Mg2Y2O5 in P-3m1 by r2SCAN => ΔE_f -3.4 eV per atom
Co2Fe in P-3m1 by r2SCAN => mean atomic volume 11 Å³ per atom
Sc5Cu3S4(01-18) in R-3m by r2SCAN (remark: perhaps lowered by a distortion) => surface energy 0.8 J/m²
Mn2NiZn in Fm-3m by r2SCAN => density 7.39 g/cm^3, formation energy ΔE_cp relative to the most competing phases 16 meV per atom, cohesive energy E_c 3.33 eV per atom, Fermi-level density of states 0.43 per eV per atom
Au4SrS3 in Pnma by r2SCAN => ΔE_f -0.6 eV per atom
V2LiF6 in P4_2/mnm by r²SCAN+U => maximum magnetic moment on an individual atom 1.92 μB, saturation magnetisation μ_0M_s 0.58 T, spin polarization ratio at the Fermi energy (absolute value) 100 %, energy advantage of parallel spin alignment over the best alternative arrangement 13 meV per magnetic atom
molybdenum monoxide in Pm-3m by r2SCAN => maximum magnetic moment on an individual atom 0.52 μB, saturation magnetisation μ_0M_s 0.00 T, spin polarization ratio at the Fermi energy (absolute value) 0.00 %, energy advantage of parallel spin alignment over the best alternative arrangement -27 meV per magnetic atom
Zn4Mg4CaP6(01-13) in P-3m1 by r2SCAN => surface energy 0.6 J/m²
Sn4Fe3V3 in P1 by r2SCAN => net magnetization 0.2 μ_B/atom
Nb2FeMnLaCa2BaO12(310) in Cc by r2SCAN => surface energy 1.1 J/m²
VNbF6 in P-1 by r²SCAN+U => energy advantage of parallel spin alignment over the best alternative arrangement 7 meV per magnetic atom
VNb2Te4 in P2_1/m by r²SCAN+rVV10 => mean atomic volume 26 Å³ per atom
IrTiF5 in R-3, spin-restricted by r²SCAN+U => ΔE_f -2.7 eV per atom
Fe4Nb2Hf2Ge3Si4 in Cmm2 by r2SCAN => maximum magnetic moment on an individual atom 2.70 μB, saturation magnetisation μ_0M_s 0.00 T, spin polarization ratio at the Fermi energy (absolute value) 0.00 %, energy advantage of parallel spin alignment over the best alternative arrangement -4 meV per magnetic atom
Pd7Co2Te6 in C2, double counting: fixed, bands: r2scan, kelvin: 600 by r²SCAN+DMFT at 600 K with a fixed double counting, paramagnetic => DMFT spectral gap in the paramagnetic state 0.0 eV, max. long-lived local moment m_z (DMFT, PM phase) 0.86 μB, highest DMFT-calculated instantaneous local moment along the quantization axis 1.62 μB
Ni3AlO6 in P-3m1 by r2SCAN => density 5.07 g/cm^3, cohesive energy E_c 5.04 eV per atom, Fermi-level density of states 0.19 per eV per atom
BeMgSi2(201) in P4_2/nmc by r2SCAN => surface energy 1.0 J/m²
strontium thiogallate in Cccm by r2SCAN => net magnetization 0.0 μ_B/atom
CoMoF7 in P-3 by r²SCAN+U+rVV10 => net magnetization 0.0 μ_B/atom
Re2Mo2H3 in Pbam by r2SCAN => density 14.33 g/cm^3, formation energy ΔE_cp relative to the most competing phases 45 meV per atom, cohesive energy E_c 4.73 eV per atom, Fermi-level density of states 0.31 per eV per atom
Ga6FeLa2 in Fm-3m by PBEsol => density 7.26 g/cm^3, formation energy ΔE_cp relative to the most competing phases 14 meV per atom, Fermi-level density of states 0.45 per eV per atom
β-Fe2O(PO4) in I41/amd by r²SCAN+U => maximal altermagnetic spin-splitting energy 0.56 eV, mean altermagnetic band splitting 0.206 eV, energy of the lowest non-altermagnetic order relative to the lowest altermagnetic order 25.6 meV per magnetic atom
Mo2PtCuS6 in R-3m by r²SCAN+rVV10 => density 6.16 g/cm^3, formation energy ΔE_cp relative to the most competing phases 240 meV per atom, cohesive energy E_c 4.59 eV per atom, Fermi-level density of states 0.37 per eV per atom
ZrLu2O5 in P-1, spin-restricted by r2SCAN => ΔE_f -3.8 eV per atom